{"compound": "clean (110) surface of tungsten", "system": "TaCl5 adsorbed on a full inhibitor layer of aniline (bound by aniline → C6H6N* + ½ H2; 2.0 per nm²), 1.48 nm² cell", "method": "r2SCAN+rVV10", "remark": "the inhibitors move aside, over an unknown barrier", "shortest distance from the molecule's Cl to the surface's W [Å]": 2.61, "smallest separation between an Ta atom of the molecule and an N atom of an inhibitor [Å]": 2.10, "Δz of the precursor's Ta from the undisturbed layer's top heavy atom, positive above it [Å]": 1.5, "Bader net charge of the adsorbate [e]": -0.65}